Simulation summary

Formula, Symmetry, Case, Functional, Length of the most stretched Ru–Si bond at 0% tensile strain [angstrom], Length of the most stretched Ru–Si bond at 1% tensile strain [angstrom], Length of the most stretched Ru–Si bond at 2.5% tensile strain [angstrom], Length of the most stretched Ru–Si bond at 5% tensile strain [angstrom], Length of the most stretched Ru–Si bond at 7.5% tensile strain [angstrom]
RuSi, #221, "under uniaxial tension along [111], all other stress components relaxed", DFT-r2SCAN, 2.523, 2.548, 2.586, 2.649, 2.712